First-principles data

GGA-PBEsol run on OH-terminated amorphous SiO2 (4.1 OH nm⁻²), band of the bend of CH bonded to two C and Hf (the 5th highest in wavenumber of 6 such; 2 modes per cell) at the reacting site after the step O-H* + (O)2Hf(C5H5)(NMe2)* → (O)3Hf(C5H5)* + HNMe2 (earlier: HfCp(NMe2)3 binds at O-H and loses NMe2 as HNMe2, then the grafted group loses NMe2 as HNMe2 to another O-H), cell area 1.5 nm² (remark: not checked against measurements; one small patch, and a learned potential made the glass; the product may have lower forms; rough, from few k-points) finished: integrated IR absorption intensity per cell, summed over both in-plane polarisations = 60 km/mol